formula	system	functional	remark	result
amorphous SiO₂ with a surface F coverage of 4.1 nm⁻²	etch step (*O)2SiF2 + H2O(g) → (*O)SiF2(OH) + *OH (H2O breaking the Si-O back bond), at the Si that starts bonded to F at 1.56, F at 1.58, O at 1.60 and O at 1.61 Å, whose 1.61 Å bond breaks, 1.45 nm² cell	transition-state theory on HSE06-D3(BJ)//r2SCAN+rVV10 with a CCSD(T) cluster correction	r2SCAN+rVV10 missed its lab check on barriers; one patch of a glass that a learned potential made; one site of one small amorphous model; the surface is metastable, as it has a lower form	log10 of the reaction rate per free site in s⁻¹ from the gas phase at 1 Torr and 25 °C -15.0; log10 of the reaction rate per free site in s⁻¹ from the gas phase at 1 Torr and 250 °C -7.6; log10 of the reaction rate per free site in s⁻¹ from the gas phase at 1 Torr and 600 °C -3.5; log base 10 of the per-second reaction rate constant of the adsorbed species at 25 °C -9.3; log base 10 of the per-second reaction rate constant of the adsorbed species at 250 °C -0.4
dimerized Si(100)-(2×1) with one NH₂ at the same end of every dimer in the row and one H at the opposite end	etch step (*Si)2(*SiH)Si(NH2) + HF(g) → (*Si)2SiF(NH2) + *SiH2 (HF breaking the Si-Si dimer bond), 1.18 nm² cell	transition-state theory on r2SCAN+rVV10	this method missed its lab check on barriers; a higher saddle may lie on the way	log10 of the reaction rate per free site in s⁻¹ from the gas phase at 1 Torr and 250 °C -4.5; log10 of the reaction rate per free site in s⁻¹ from the gas phase at 1 Torr and 600 °C -1.2; log base 10 of the per-second reaction rate constant of the adsorbed species at 25 °C -12.8; log base 10 of the per-second reaction rate constant of the adsorbed species at 250 °C -1.4; log base 10 of the per-second reaction rate constant of the adsorbed species at 600 °C 4.7
Si(110) surface with its remaining dangling bonds terminated by H	reaction Si2H6(g) → Si2H5* + H* (dissociative adsorption) at two bonded surface atoms (bare Ge and bare Ge), 1.25 nm² cell	transition-state theory on HSE06-D3(BJ)//r2SCAN+rVV10 with a ωB97M-V cluster correction	r2SCAN+rVV10 missed its lab check on barriers	log10 of the reaction rate per free site in s⁻¹ from the gas at 1 Torr and 400 °C -0.7; log10 of the reaction rate per free site in s⁻¹ from the gas at 1 Torr and 600 °C -0.1; log10 of the reaction rate per free site in s⁻¹ from the gas at 1 Torr and 800 °C 0.3; log10 of the reaction rate per free site in s⁻¹ from the gas at 1 Torr and 1000 °C 0.7; log10[k(400 °C)/s⁻¹], starting from the adsorbed state 6.3; log10[k(600 °C)/s⁻¹], starting from the adsorbed state 7.6
Ge(100) 2×1 with both atoms of every dimer bearing one Cl	etch step H(g) → H (on its neighbour Ge), with the surface's Ge-Ge parted (the first reaction of H• near the Ge-Ge back bond of (*Ge)2GeCl2; once the site has reacted with 1 Cl2), 1.28 nm² cell	transition-state theory on RPBE//r2SCAN+rVV10	r2SCAN+rVV10 missed its lab check on barriers; a lower path may exist; another bond may react more easily; includes the strain of a crowded layer; semilocal DFT tends to lower or remove radicals' barriers; the saddle may be that of another motion	log10 of the reaction rate per free site (s⁻¹) from the gas at 1 Torr and 25 °C 1.8; log10 of the reaction rate per free site (s⁻¹) from the gas at 1 Torr and 250 °C 3.3; log10 of the reaction rate per free site (s⁻¹) from the gas at 1 Torr and 600 °C 4.2